Compound	Space group	System	Method	Remark	Result	measured
K3BP2	C2/c	-	r²SCAN	-	average high-frequency dielectric constant 4.016; direction-averaged n(0) 2.004	-
orthorhombic GaO	Imm2	under uniaxial strain of +0.5% in the [010] direction	PBEsol	-	strain-induced change in total energy 0.110 meV/atom; σ$_{uniaxial}$ (tensile > 0) 0.440 GPa	-
orthorhombic YZn$_{2}$GaAl	Imm2	-	HSE12+SOC	-	DOS near E$_{F}$ (about ±0.2 eV) 0.160 states/eV per atom	-
rhombohedral Ga$_{4}$AlAs$_{3}$Sb$_{2}$	R3m	+1.2% (10-10) biaxial strain	HSE06	-	mean atomic volume 25.7 Å³ per atom	-
hexagonal LiCaAs	P-6m2	-	PET-MAD-S 1.6 (machine-learned potential)	without LO-TO splitting	top zone-centre optical mode 438 cm⁻¹	-
SrAl2Te4	I422	-0.75% biaxial strain in the (001) plane	PBEsol	-	strain-induced change in total energy 0.633 meV/atom; average in-plane stress (tensile positive) -0.405 GPa	-
monoclinic VWCN	Pm	in the TaWCN lattice	r²SCAN	doubtful	electron-phonon coupling constant λ 0.088; mean free path l$_{e}$ of conduction electrons at room temperature 22.14 nm	-
orthorhombic Sc$_{2}$HfO$_{4}$	Cmmm	-	r²SCAN	-	mean atomic volume 12.4 Å³ per atom	-
MgLaY	I4mm	-	r2SCAN+rVV10	doubtful: the average over energy may be far from the value at the Fermi level itself, and can even change the other way	DOS near E$_{F}$ (about ±0.2 eV) 1.232 states/eV per atom	-
tetragonal SnGe$_{3}$	P-4m2	+2.25% [110]/[001] shear strain	LDA	-	DOS near E$_{F}$ (about ±0.2 eV) 0.061 states/eV per atom; strain-induced change in total energy 1.830 meV/atom; shearing stress (τ) 1.025 GPa	-
GeSiO4	Cc	-	HSE06	-	theoretical energy band gap 6.53 eV	-
orthorhombic WAl	Cmcm	-	PBEsol	-	mean atomic volume 15.0 Å³ per atom	-
hexagonal Nb$_{4}$SnC$_{2}$P	P-6m2	in the Nb$_{4}$GaC$_{2}$P lattice	PBEsol	-	phonon-limited basal-plane resistivity at room temperature 14.34 μΩ-cm; c-axis electron-phonon resistivity at room temperature 42.28 μΩ-cm; electron-phonon coupling constant λ 0.401; mean free path l$_{e}$ of conduction electrons at room temperature 7.252 nm	-
LaHBr2	R3m	-	TASK	doubtful	hole effective mass (harmonic mean over directions) 3.102 m0	-
monoclinic Ba$_{2}$PbSnSe$_{3}$S	Pm	under uniaxial strain of +2% in the [001] direction	PBEsol	without LO-TO splitting	top zone-centre optical mode 192 cm⁻¹	-
scheelite CaWO$_{4}$	-	-	PBEsol	-	min. optical phonon freq. at Γ (imag. as negative) 76.62 cm⁻¹; average high-frequency dielectric constant 3.929; direction-averaged n(0) 1.982; linear birefringence (e-ray index minus o-ray index) 0.021	electronic permittivity = 3.5 (single crystal, along c), refractive index = 1.92 (scheelite, at 589 nm, mean index), size of the birefringence = 0.017 (scheelite, single crystal, natural gem mineral)
CrB-type YGe	Cmcm	-0.8% (001) biaxial strain	LDA	-	DOS near E$_{F}$ (about ±0.2 eV) 0.499 states/eV per atom; average Fermi velocity 4.551 10⁵ m/s; strain-induced change in total energy 1.963 meV/atom; average in-plane stress (tensile positive) -1.626 GPa	-
monoclinic Ba$_{2}$HgO$_{2}$Br$_{2}$	C2/m	ε = +2.4% along [001], all other strain components zero	r²SCAN	-	min. optical phonon freq. at Γ (imag. as negative) 57.38 cm⁻¹; average high-frequency dielectric constant 3.571; direction-averaged n(0) 1.890	-
trigonal Hf$_{2}$Ti$_{2}$CN$_{3}$	P-3m1	-	PBEsol	-	ΔH$_{f}$ -1.50 eV per atom	-
tetragonal WRuIr$_{2}$	I-4m2	-	RPA@r2SCAN	-	ΔH$_{f}$ -0.20 eV per atom	-
rhombohedral Al$_{4}$BN$_{5}$	R3m	-	r²SCAN	-	ΔH$_{f}$ -1.35 eV per atom	-
tetragonal AuAlS$_{2}$	I-42d	-	DD-r2SCANH	-	theoretical energy band gap 2.18 eV	-
B2 NiAl	Pm-3m	under uniaxial strain of -1% in the [110] direction	EAM (force field)	-	strain-induced change in total energy 0.564 meV/atom; σ$_{uniaxial}$ (tensile > 0) -1.578 GPa	-
Li2Sc2Se3Te	C2	-	PBEsol	doubtful	hole effective mass (harmonic mean over directions) 2.565 m0	-
monoclinic Ba$_{2}$SrPbSe$_{4}$	P2/m	+2.25% (001) biaxial strain	PBEsol	-	strain-induced change in total energy 6.215 meV/atom; average in-plane stress (tensile positive) 1.359 GPa	-
monoclinic Na$_{2}$CN$_{2}$	C2/m	-	HSE06	-	mean atomic volume 13.1 Å³ per atom	-
orthorhombic ScInZr$_{2}$N$_{4}$	Cmmm	-	MACE-MPA-0 (machine-learned potential)	-	min. optical phonon freq. at Γ (imag. as negative) 72.22 cm⁻¹	-
orthorhombic Y$_{2}$Au$_{2}$Zn	Cmmm	-	PET-MAD-S 1.6 (machine-learned potential)	without LO-TO splitting	top zone-centre optical mode 186 cm⁻¹	-
MgRhCuGa	Pmmm	-	PBEsol	without LO-TO splitting	top zone-centre optical mode 331 cm⁻¹	-
SrCo3Ga2	P6/mmm	-	HSE06	doubtful	ΔH$_{f}$ -0.24 eV per atom	-
monoclinic Cs$_{3}$RbCu$_{2}$As$_{2}$	Pm	-	r2SCAN+D3(BJ)	-	electron effective mass 0.43 m0	-
orthorhombic BaAu$_{2}$SnSe$_{4}$	I222	-	r2SCAN+D3(BJ)	-	theoretical energy band gap 1.03 eV	-